Simulation summary

InAsS (P2$_{1}$/m, no. 11), n-type conduction by r2SCAN + SOC (remark: The undoped crystal's own electrons and holes change the coefficient by 10 μV/K or more up to 10²⁰ per cm³ at 300 K, up to 10²⁰ at 600 K and up to 10²¹ at 900 K, and the second set's often at heavier doping and lower temperature too. Those values, of which some even have their sign reversed, hang on the overlap, and on giving electrons and holes the same relaxation time. r2SCAN can close a real gap. HSE06 gives these bands no gap) => maximum power factor per unit relaxation time (PF/τ) at 300 K 13 ×10¹⁰ W/(m K² s), maximum power factor per unit relaxation time (PF/τ) at 600 K 45 ×10¹⁰ W/(m K² s), maximum power factor per unit relaxation time (PF/τ) at 900 K 79 ×10¹⁰ W/(m K² s)